AlNiTh (space group P-62m) | r2SCAN | ρ: 9.10 g/cc | formation energy ΔEcp relative to the most competing phases: -55 meV per atom | cohesive energy per atom: 5.33 eV per atom | D(EF): 0.37 per eV per atom